According to MS0, zinc-blende indium nitride (-2.4% [111] uniaxial strain) has a strain energy per atom of 6.068 meV/atom and an axial stress under uniaxial loading (tensile positive) of -4.819 GPa.
At the MACE-MPA-0+D3(BJ) (machine-learned potential) level, Zn2GeTe4 (I-42m) (+1.5% uniaxial strain along [100]) shows a strain energy per atom of 0.378 meV/atom and an axial stress under uniaxial loading (tensile positive) of 0.274 GPa.
According to N12, Pb₃Sn₃S₄Se₂ (P3m1) (-1% [0001] uniaxial strain) has a strain energy per atom of 0.294 meV/atom and an axial stress under uniaxial loading (tensile positive) of -0.289 GPa.
According to r²SCAN+D3(BJ), Na3TeF (Pm-3m) (-2.4% biaxial strain in the (001) plane, other dimensions held) has a strain energy per atom of 7.389 meV/atom and a mean in-plane stress σ∥ (positive = tensile) of -2.500 GPa.
According to PET-OMAD-S (machine-learned potential), In₅GaAs₂Sb₄ (C2) (+4.5% equibiaxial strain in (001), other strain components zero) has a strain energy per atom of 37.36 meV/atom and a mean in-plane stress σ∥ (positive = tensile) of 3.870 GPa.
According to GFN1-xTB (tight binding), B₂NP (P4̄m2) (+3% equibiaxial strain in (110), other strain components zero) has a strain energy per atom of 26.96 meV/atom and a mean in-plane stress σ∥ (positive = tensile) of 15.40 GPa.
According to PET-MAD-S 1.6 (machine-learned potential), Ba₂Ta₂O₇ (Imma) (applied [001]–[010] shear of +2.4%) has a strain energy per atom of 2.453 meV/atom and a shear stress τ of 2.244 GPa.
At the PET-MAD-S 1.6 (machine-learned potential) level, MgCdHg3S5 (R3m) (-3% biaxial strain in the (10-10) plane) shows a strain energy per atom of 9.130 meV/atom and a mean in-plane stress σ∥ (positive = tensile) of -2.010 GPa.
At the r2SCAN level, Pb3S2Se (C2/c) (-2.4% biaxial strain in the (001) plane) shows a strain energy per atom of 8.252 meV/atom and a mean in-plane stress σ∥ (positive = tensile) of -2.037 GPa.
At the PBEsol level, barium carbonate (BaCO₃) (R3m) (+1% equibiaxial strain in (0001), other strain components zero) shows a strain energy per atom of 1.237 meV/atom and a mean in-plane stress σ∥ (positive = tensile) of 1.556 GPa.
According to LAK, Ga₂AlN₃ (I4̄m2) (+0.8% [110] uniaxial strain) has a strain energy per atom of 0.291 meV/atom and an axial stress under uniaxial loading (tensile positive) of 1.401 GPa.
According to rev-vdW-DF2, zinc-blende GaSb (F-43m) (+2.4% shear strain between [001] and [110]) has a strain energy per atom of 1.861 meV/atom and a shear stress τ of 0.808 GPa.
According to PET-MAD-S 1.6+D3(BJ) (machine-learned potential), wurtzite beryllium oxide (P6₃mc) (biaxial ε∥ = -0.75%, (112̄0) plane) has a strain energy per atom of 1.305 meV/atom and a mean in-plane stress σ∥ (positive = tensile) of -4.042 GPa.
According to SCAN, MgSe₂ (R3̄m) (biaxial ε∥ = +3.6%, (0001) plane) has a strain energy per atom of 17.65 meV/atom and a mean in-plane stress σ∥ (positive = tensile) of 3.094 GPa.
At the GFN1-xTB (tight binding) level, InGa5P5Sb (P3m1) (+1.2% biaxial strain in the (0001) plane) shows a strain energy per atom of 3.018 meV/atom and a mean in-plane stress σ∥ (positive = tensile) of 1.659 GPa.
At the r2SCAN level, rhombohedral aluminum carbide (+3% strain along the [112̄0] axis, no transverse cell relaxation) shows a strain energy per atom of 10.47 meV/atom and an axial stress under uniaxial loading (tensile positive) of 9.566 GPa.
At the N12 level, In₆NP₂As₃ (P3m1) (biaxial ε∥ = -2%, (0001) plane) shows a strain energy per atom of 8.723 meV/atom and a mean in-plane stress σ∥ (positive = tensile) of -2.737 GPa.
At the LDA level, LaPtSi (I41md) (-1.5% biaxial strain in the (001) plane) (remark: doubtful) shows a strain energy per atom of 4.863 meV/atom.
At the r2SCAN level, ScAgSe2 (R3m) (+3% uniaxial strain along [0001], other dimensions held) shows a strain energy per atom of 8.179 meV/atom and an axial stress under uniaxial loading (tensile positive) of 3.566 GPa.
At the PET-OMat-S (machine-learned potential) level, ferroelectric LiNbO3 (R3c) (+1% biaxial strain in the (11-20) plane, other dimensions held) shows a strain energy per atom of 1.608 meV/atom and a mean in-plane stress σ∥ (positive = tensile) of 2.332 GPa.
At the Stillinger-Weber (force field) level, zinc-blende CdS (F-43m) (+3% biaxial strain in the (111) plane) shows a strain energy per atom of 18.35 meV/atom and a mean in-plane stress σ∥ (positive = tensile) of 3.787 GPa.
According to r2SCAN, CsInBr₃ (Imm2) (biaxial ε∥ = -1.5%, (001) plane) has a strain energy per atom of 1.326 meV/atom and a mean in-plane stress σ∥ (positive = tensile) of -0.327 GPa.
According to SevenNet-0 (machine-learned potential), Sr₂Sc₃InO₈ (Cm) (biaxial ε∥ = +0.75%, (100) plane) has a strain energy per atom of 1.025 meV/atom and a mean in-plane stress σ∥ (positive = tensile) of 1.653 GPa.
According to TPSS, AlBAs₂ (R3m) (+2% equibiaxial strain in (0001), other strain components zero) has a strain energy per atom of 8.670 meV/atom and a mean in-plane stress σ∥ (positive = tensile) of 3.604 GPa.
At the LDA level, ordered Ga₀.₅Al₀.₅P (P4̄m2) (biaxial ε∥ = -2.4%, (110) plane) shows a strain energy per atom of 10.35 meV/atom and a mean in-plane stress σ∥ (positive = tensile) of -3.549 GPa.
According to r2SCAN, Lu₂C₃N₆ (R3̄c) (+1.6% strain along the [11̄00] axis, no transverse cell relaxation) has a strain energy per atom of 1.051 meV/atom and an axial stress under uniaxial loading (tensile positive) of 1.381 GPa.
At the PET-MAD-S 1.6 (machine-learned potential) level, ordered Mg₀.₂₅Cd₀.₇₅S₀.₇₅Se₀.₂₅ (P3m1) (biaxial ε∥ = +2.4%, (0001) plane) shows a strain energy per atom of 7.885 meV/atom and a mean in-plane stress σ∥ (positive = tensile) of 2.040 GPa.
According to PBEsol, ferroelectric lithium tantalate (R3c) (+3% [0001] uniaxial strain) has a strain energy per atom of 6.494 meV/atom and an axial stress under uniaxial loading (tensile positive) of 6.673 GPa.
According to CHGNet 0.3.0 (machine-learned potential), BaNi₂P₂ (I4/mmm) (biaxial ε∥ = +1.2%, (001) plane) has a strain energy per atom of 0.854 meV/atom and a mean in-plane stress σ∥ (positive = tensile) of 0.486 GPa.
According to rigid-ion Morse (force field), Ba₂Sn₃O₈ (C2/m) (biaxial ε∥ = +0.75%, (001) plane) has a strain energy per atom of 0.759 meV/atom and a mean in-plane stress σ∥ (positive = tensile) of 0.982 GPa.
At the MACE-MPA-0 (machine-learned potential) level, HgBe₃S₂Se₂ (Pmm2) (+1.6% equibiaxial strain in (001), other strain components zero) shows a strain energy per atom of 4.461 meV/atom and a mean in-plane stress σ∥ (positive = tensile) of 2.323 GPa.
According to rigid-ion Morse (force field), A-type gadolinium oxide (applied [11̄00]–[0001] shear of +1.12%) has a strain energy per atom of 0.335 meV/atom and a shear stress τ of 0.646 GPa.